Simulation summary

Ga$_{3}$Sb$_{2}$ (R$\bar{3}$m, rhombohedral) / DFT (PBEsol) / density of states N(E) averaged over approximately E$_{F}$ ± 0.2 eV 0.463 states/eV per atom
Cu$_{2}$BiSbS$_{2}$H$_{4}$ (Amm2, orthorhombic) / DFT (PBEsol) / volume per atom 15.7 Å³ per atom
Cs2NaTiCl6 (Fm-3m) / SOGGA11 / spin polarisation near the Fermi level 100 % / largest local spin magnetic moment μ$_{spin}$ 0.904 μB
YGaSnSi (P4/mmm, tetragonal), +1% (110) biaxial strain / r2SCAN+D3(BJ)-ATM / volume per atom 21.1 Å³ per atom
Pt$_{4}$NiGa (Cmmm, orthorhombic), alternating spin-up and spin-down (001) planes / DFT (PBEsol) / crystal density 17.97 g/cm3 / average nearest-neighbor distance 2.615 angstrom
TiMn$_{2}$Cd (P4/mmm, tetragonal) / DFT (PBEsol) (remark: doubtful) / calculated energy band gap 0.00 eV
TlCu7O4 (C2/m) / SevenNet-l3i5 (machine-learned potential) (remark: doubtful: it relaxed to a cell whose proportions differ from the given one's by over 8%; without LO-TO splitting) / highest phonon wavenumber at q = 0 (without LO–TO splitting) 610 1/cm
Na$_{3}$CrCl$_{6}$ (P$\bar{3}$1c, trigonal) / PBE0 / calculated energy band gap 5.11 eV